| Compound | Symmetry | Method | Volume [Å³ per atom] |
|---|---|---|---|
| CaPdPtSi2 | I-4m2 | DFT-r2SCAN | 17 |